Crystal; Case; Method; Remark; log10(kf/s⁻¹) at 200 °C; log10(kf/s⁻¹) at 300 °C; log10(kf/s⁻¹) at 400 °C; log10 of the backward rate constant in site⁻¹ s⁻¹ at 300 °C and unit coverages; log10 of the reactive sticking coefficient at 300 °C, neglecting site blocking by the layer
the reaction Si2H6* → 2 SiH3* on Ni/Si-terminated NiSi(111) precovered with 1.9 acac per nm²; 1.54 nm² cell, acac: acetylacetonate; harmonic transition-state theory on optB88-vdW//rev-vdW-DF2; "the same calculation in rev-vdW-DF2 missed its lab check on clean surfaces' barriers; the path may rise further; only an estimate, as no saddle converged"; 4.7; 5.6; 6.3; -2.7; -4.6